| compound | symmetry | theory | remark | electron effective mass [m_e] |
|---|---|---|---|---|
| ordered Cd0.6Hg0.2Zn0.2S0.2Te0.8 | Cm, monoclinic | PBEsol | doubtful: the gap is so narrow that the bands may be inverted | 0.03 |
| ordered Na0.2K0.4Rb0.4F | C2/m, monoclinic | PBEsol | - | 0.51 |
| Li2AlBSe4 | I-4, tetragonal | r2SCAN+D4 | - | 0.42 |
| Cd2ZnSeTeS | Cc, monoclinic | r2SCAN | - | 0.12 |
| RbMgAgTe2 | I-4m2 | SCAN | - | 0.18 |
| CaBeSe2 | I-42d, tetragonal | AK13 | - | 1.29 |
| BiGaO3 | Pmc21 | PBEsol | - | 0.43 |
| Mg2Cd4Se5Te | P3m1, trigonal | r2SCAN | - | 0.14 |
| AlGa3Sb3As | Pm | TASK | - | 0.10 |
| YScV2O8 | I-4, tetragonal | r2SCAN+D3(BJ) | - | 2.16 |
| NaBC | P-6m2, hexagonal | r2SCAN | - | 0.33 |
| Cs4OBrI | I4mm, tetragonal | MGGAC | - | 0.45 |
| CaYAgSSe2 | Cmcm, orthorhombic | PBEsol | - | 0.77 |
| Ba2MgS3 | P-3m1, trigonal | r2SCAN | - | 0.46 |
| SrAgAsO4 | Cmcm, orthorhombic | PBEsol | - | 0.36 |
| zirconium germanate (ZrGeO4) | I41/amd, tetragonal | HLE17 | - | 1.10 |